First-principles data

Task: estimate the DD-PBE0 on HSE06 geometries result for Ru on Ga's site in wurtzite GaN (space group P63mc) (charge 0, spin 1/2, about Cs symmetry, nucleus: Ga with 4 N at 1.94 to 1.96 Å, 3.11 Å from the atom with the most spin, mean of 2 alike) (remark: the isotropic part lacks core polarization).
Answer: isotropic hyperfine parameter a(⁶⁹Ga) -11.4 MHz and ⁶⁹Ga anisotropic hyperfine parameter b (A∥ = a + 2b) 1.17 MHz